Computed values

formula	system	method	remark	atomic s spin population ρ_s in the PAW sphere [electrons]	p contribution to the atom's net spin in its projector augmented-wave (PAW) sphere [electrons]	d component of the site-projected spin magnetisation (PAW sphere) [electrons]
amorphous InGaZnO4	In atom (neighbours O at 2.10, 2.10, 2.12, 2.15 and 2.18 Å; nearest metal In at 3.19 Å; 4.06 Å from the defect) at interstitial H (charge 0; as H on metal; nearest metals Zn at 2.0 Å, Ga at 2.5 Å, Zn at 2.6 Å, Ga at 2.8 Å and Ga at 3.2 Å)	LAK on r2SCAN geometries	a learned potential made the glass; the structure isn't a minimum in HSE06; this form is never the stable one in HSE06	0.001	0.004	0.003